Simulation summary

With DFT (r2SCAN), we obtain for antiferrodistortive STO (-0.75% (110) biaxial strain) an energy relative to the unstrained cell of 1.887 meV/atom and a mean in-plane stress, positive in tension of -3.020 GPa.

With DFT-PBEsol, we obtain for Pb2CdSnTe4 (space group R3m) (-1% uniaxial strain along [0001]) an energy relative to the unstrained cell of 0.390 meV/atom and a uniaxial stress, positive in tension of -0.378 GPa.

Calculations on Hf3ZrPd4Ge4 (space group Cm) (ε_[100] = -1%, uniaxial) with PET-OMat-S (machine-learned potential) yield an energy relative to the unstrained cell of 0.753 meV/atom and a uniaxial stress, positive in tension of -1.316 GPa.

Calculations on Li2PbSnS2Se2 (space group P2) (+0.75% biaxial strain in the (001) plane) with PET-OMat-S (machine-learned potential) (remark: doubtful) yield an energy relative to the unstrained cell of 0.303 meV/atom and a mean in-plane stress, positive in tension of 0.261 GPa.

With MACE-MPA-0 (machine-learned potential), we obtain for HfZr2NiSi4 (space group Pm) (-2.25% (010) biaxial strain, out-of-plane dimension fixed) an energy relative to the unstrained cell of 17.14 meV/atom and a mean in-plane stress, positive in tension of -7.996 GPa.

With EAM (force field), we obtain for TaCo (space group Pm-3m) (-2% (001) biaxial strain) (remark: not the ground state) an energy relative to the unstrained cell of -2.580 meV/atom and a mean in-plane stress, positive in tension of 1.396 GPa.

With DFT-PBEsol, we obtain for In2Ga4AlSb7 (space group R3m) (+3% biaxial strain in the (11-20) plane) an energy relative to the unstrained cell of 15.56 meV/atom and a mean in-plane stress, positive in tension of 2.672 GPa.

Calculations on Sn6GeSi5 (space group P3m1) (-1.5% (11-20) biaxial strain) with DFT-PBEsol yield an energy relative to the unstrained cell of 3.624 meV/atom and a mean in-plane stress, positive in tension of -1.475 GPa.

Calculations on LaY5As6 (space group C2/m) (+1% (010) biaxial strain) with PET-MAD-S 1.6 (machine-learned potential) yield an energy relative to the unstrained cell of 2.462 meV/atom and a mean in-plane stress, positive in tension of 1.485 GPa.

With EAM (force field), we obtain for Ag5Cu3 (space group P2/m) (-0.8% (001) biaxial strain) an energy relative to the unstrained cell of 0.870 meV/atom and a mean in-plane stress, positive in tension of -1.177 GPa.

Calculations on K4HgP2 (space group R-3m) (+1% (11-20) biaxial strain, out-of-plane dimension fixed) with DFT-PBEsol yield an energy relative to the unstrained cell of 0.917 meV/atom and a mean in-plane stress, positive in tension of 0.443 GPa.

Calculations on Au5Al (space group P4/mmm) (+1.6% (001) biaxial strain) with DFT (r2SCAN) (remark: doubtful) yield an energy relative to the unstrained cell of 3.301 meV/atom.

Calculations on FeCoNi2 (space group I4/mmm) (+1.2% biaxial strain in the (001) plane) with PET-OMat-S (machine-learned potential) yield an energy relative to the unstrained cell of 2.555 meV/atom and a mean in-plane stress, positive in tension of 2.988 GPa.

With GFN1-xTB (tight binding), we obtain for In6GaN7 (space group R3) (ε_[1-100] = +2.4%, uniaxial) an energy relative to the unstrained cell of 2.702 meV/atom and a uniaxial stress, positive in tension of 2.198 GPa.

With PET-OMAD-S+D3(BJ) (machine-learned potential), we obtain for CsRbK2Sr4Bi4 (space group I4mm) (-0.8% biaxial strain in the (001) plane) an energy relative to the unstrained cell of 0.495 meV/atom and a mean in-plane stress, positive in tension of -0.226 GPa.

With DFT-PBEsol, we obtain for Ga5N2P2As (space group Imm2) (-1% uniaxial strain along [010]) an energy relative to the unstrained cell of 0.868 meV/atom and a uniaxial stress, positive in tension of -1.652 GPa.

Calculations on MnCu4Hg5 (space group P4/mmm) (+1.2% biaxial strain in the (001) plane) with MACE-MPA-0 (machine-learned potential) yield an energy relative to the unstrained cell of 0.261 meV/atom and a mean in-plane stress, positive in tension of 0.220 GPa.

Calculations on BaSrPbF6 (space group Imm2) (ε_[100] = +1%, uniaxial) with DFT-PBEsol yield an energy relative to the unstrained cell of 0.222 meV/atom and a uniaxial stress, positive in tension of 0.703 GPa.

Calculations on rock-salt yttrium mononitride (space group Fm-3m) (+2% strain along [001], no Poisson relaxation) with DFT (r2SCAN) yield an energy relative to the unstrained cell of 5.677 meV/atom and a uniaxial stress, positive in tension of 5.941 GPa.

Calculations on AgHF2 (silver hydrogen fluoride) (space group P6_3/mmc) (+1.6% (0001) biaxial strain) with MS1 yield an energy relative to the unstrained cell of 0.505 meV/atom and a mean in-plane stress, positive in tension of 0.454 GPa.

Calculations on Pd2Si5GeP4 (space group P1) (ε_[010] = -3%, uniaxial) with CHGNet 0.3.0 (machine-learned potential) yield an energy relative to the unstrained cell of 2.102 meV/atom and a uniaxial stress, positive in tension of -1.246 GPa.

Calculations on CrV2CN2 (space group Fmmm) (+1% biaxial strain in the (001) plane, other dimensions held) with MACE-MPA-0 (machine-learned potential) yield an energy relative to the unstrained cell of 3.791 meV/atom and a mean in-plane stress, positive in tension of 6.848 GPa.

With hybrid DFT (HSE06), we obtain for Magnéli phase W10O29 (shear strain of +1.2% between the [001] and [010] directions) (remark: doubtful: the cells may differ in a second way, such as a distortion that only some of them made, so their differences needn't come from the stated change) an energy relative to the unstrained cell of -0.350 meV/atom.

With MACE-MPA-0 (machine-learned potential), we obtain for Ba2Lu2O5 (space group Ima2) (+1.5% (100) biaxial strain, out-of-plane dimension fixed) an energy relative to the unstrained cell of 5.112 meV/atom and a mean in-plane stress, positive in tension of 2.904 GPa.